Simulation summary

O interstitial in amorphous In-Ga-Zn-O (In:Ga:Zn = 3:2:1) (charge 0, as a peroxide ion, with O bonded to Ga at 1.88 Å, In at 2.26 Å, and O bonded to In at 2.10 Å, In at 2.24 Å) was studied in DFT (r2SCAN) (remark: a learned potential made the glass), where its O-O bond length equals 1.470 Å, its highest harmonic wavenumber of the defect's atoms, with the host held equals 901 cm-1 and its mean Bader charge of that O equals -0.70 e.
Within DFT (r2SCAN), interstitial O in amorphous In-Zn oxide (In:Zn = 2:1) (charge 0, as a peroxide ion, with O bonded to In at 2.21 Å, In at 2.37 Å, and O bonded to In at 2.18 Å, In at 2.18 Å) (remark: a learned potential made the glass) is found to have a O-O bond length of 1.478 Å, a highest harmonic wavenumber of the defect's atoms, with the host held of 886 cm-1 and a mean Bader charge of that O of -0.71 e.